| Formula | Symmetry | System | observed | Functional | Remark | Result |
|---|---|---|---|---|---|---|
| L12 TaIr3 | - | (111) facet, 4.5 Å thick film | - | PBE | - | surface energy 2.5 J/m² |
| rock-salt TaC | Fm-3m | (001) surface, 8.9 Å film | TaC (phase not stated): mean surface energy 1.29 J/m² (1373 K) | r2SCAN | - | surface energy 1.6 J/m² |
| Si3CGe2 | I-4m2 | (100) facet, 3.6 Å thick film | - | PBEsol | - | ionization potential 4.3 eV |
| Mg3ZnO4 | P4/mmm | (110) surface, 4.3 Å film | - | PBE | - | mean distance to the nearest neighbour 2.119 Å; distance between the film's outermost nuclei 2.301 Å; shortest distance between two atoms 2.113 Å |
| ordered In0.2Al0.8Sb | Cm | Ge_Sb (site 2 of 5), 1 out of 15 | - | vdW-DF | doubtful: it includes the strain energy of another functional's geometry | substitution energy 0.8 eV |
| ordered Sr0.2Ca0.8S | R-3m | As_S (site 2 of 3), 1 out of 15 | - | r2SCAN | - | net spin moment of the cell 1 μB; largest spin moment on one atom 0.335 μB |
| NbWS3Te | P3m1 | - | - | PBE+D3(BJ) | doubtful | density of states within about 0.4 eV of the Fermi level 0.480 states/eV per atom |
| NaPb | P4/mmm | - | - | PBE | - | density of states within about 0.2 eV of the Fermi level 0.443 states/eV per atom; mean Fermi velocity 10.65 10⁵ m/s |
| YNbO4 | P2/c | (001) facet, 5.3 Å thick film | - | PBEsol | - | ionization potential 7.3 eV |
| NdB6 | Pm-3m | - | a = 4.11 Å (CaB6 type (D21)) | PBEsol | - | lattice constant a 4.106 Å |
| BaSrZr2O6 | P4/mmm | - | - | HSE06@PBE | - | calculated band gap 5.1 eV |
| cubic ZnSe | - | - | static permittivity 9.1 (cubic, 300 K) | PBE | doubtful | static permittivity 11 |